DFT results

Within PBEsol, Au1 Sc1 Te2 in No. 160 is found to have a density of states N(E) averaged over approximately EF ± 0.2 eV of 0.159 states/eV per atom and an average band velocity magnitude at EF of 3.315 10⁵ m/s.
Within optPBE-vdW, Rb5AuI4 in I4/mmm is found to have an average volume per atom of 49.7 A^3/atom.
Experiment gives SrHfO3 (cubic perovskite, Pm-3m) a band gap of 6.1 eV. SrHfO3 (strontium hafnate) in No. 63 was studied in HSE06, where its calculated energy gap equals 5.60 eV.
Within SevenNet-l3i5 (machine-learned potential), Cd1 Cu1 Si1 in No. 216 is found to have a lowest zone-center optical phonon frequency (negative if imaginary) of 98.75 cm^-1.